DFT results

| Crystal | System | Theory | Remark | Gibbs energy barrier at 25 °C (largest rise from the reactants or any minimum reached first) [kJ/mol] | Log10 of the Eyring rate per bond in s⁻¹ (25 °C, 1 mol/L of preassociated etchant) |
|---|---|---|---|---|---|
| the aqueous cleavage of the Y-O bond of YCl2(H2O)-OY(OH)2(H2O) (a cluster model of Y2O3) by HF with H3O⁺ | 3 further explicit waters, etchant at 1 mol/L, its parts already together, a path on which the metal first binds the new group | LC-ωPBE-D3(BJ)/SMD//B3LYP-D4 | this method missed its lab check; the metal has fewer neighbors than in many solids, so may react far more easily than its film; the metal may hold too few waters; ωB97M-V's barriers on metals are below measured ones; forms with a further bridge, which can be much lower, were left out | 34.4 | 6.8 |